the aqueous cleavage of the Si-Si bond of Si(OH)3-SiH3 (a cluster model of silicon) by HF2⁻, 1 further explicit water, etchant at 1 mol/L, associative path by r²SCAN-D4/SMD//B3LYP-D4 (remark: this method missed its lab check; the change with temperature is unreliable; with so few waters the separated reactants lie too high, so the etchant seems too reactive) => lg(k/s⁻¹) per bond from Eyring theory at 80 °C and c(etchant) = 1 mol/L 4.1
HF attack on a Ga(OH)2(H2O)-SbH2 cluster representing GaSb with Ga–Sb bond rupture in aqueous medium, 3 extra explicit H2O, [etchant] = 1 M, incoming ligand coordinates to the metal first by PBE0-D3(BJ)/SMD//B3LYP-D4 (remark: this method missed its lab check; the change with temperature is unreliable; the metal has fewer neighbors than in many solids, so may react far more easily than its film; the metal may hold too few waters; ωB97M-V's barriers on metals are below measured ones) => lg(k/s⁻¹) per bond from Eyring theory at 80 °C and c(etchant) = 1 mol/L -3.1